Computed values

Within HISS, the Si–W complex (Si<sub>Hf</sub>–W<sub>Hf</sub>) in monoclinic hafnium dioxide (total spin moment of 1 μB in the +1 charge state and 2 μB in the 0 charge state, with a metastable structure in the +1 charge state) (remark: such values missed their lab check) is found to have an E<sub>em</sub>^vert (e⁻ capture, initial q = +1) of 1.80 eV and a vertical optical transition energy for electron ionization at q = 0 of 3.79 eV.

Within DFT (r2SCAN), the Sb–Si complex (Sb<sub>Si</sub>–Si<sub>i</sub>) in diamond cubic elemental silicon in #227 (spin moment 0 μB at q = +1, 1 μB at q = 0, metastable structure at q = +1 and 0) (remark: such energies were too low in their lab check) is found to have an E<sub>em</sub>^vert (e⁻ capture, initial q = +1) of 0.11 eV, a vertical optical transition energy for electron ionization at q = 0 of 0.23 eV, a photon energy of vertical emission on hole capture at charge 0, if radiative of 0.54 eV and a vertical excitation energy from the VBM to the defect level, initial charge state +1 of 0.66 eV.

Within hybrid DFT (HSE06), the O self-interstitial (O<sub>i</sub>) in β-gallia (total spin moment of 1 μB in the -1 charge state and 0 μB in the -2 charge state, with a metastable structure in the -2 charge state) (remark: one charge is never the lowest (negative U); the host also self-traps holes; such energies were too low in their lab check) is found to have a photon energy of vertical emission on hole capture at charge -2, if radiative of 1.16 eV.

Within HISS, a Be-on-Si substitution (Be<sub>Si</sub>) in 3C-carborundum (net magnetization 1 μB (q = -1), 0 μB (q = -2)) (remark: such values missed their lab check) is found to have an E<sub>em</sub>^vert (e⁻ capture, initial q = -1) of 0.28 eV, a vertical optical transition energy for electron ionization at q = -2 of 1.92 eV, a photon energy of vertical emission on hole capture at charge -2, if radiative of 0.84 eV and a vertical excitation energy from the VBM to the defect level, initial charge state -1 of 2.48 eV.